rhombohedral PbY2Te4 (#166) | r2SCAN+rVV10 | magnetic moment 0.00 μB/atom
tetragonal LaZr2Si (#86) | DFT-r2SCAN (remark: the magnetic order is undecided) | magnetic moment 0.08 μB/atom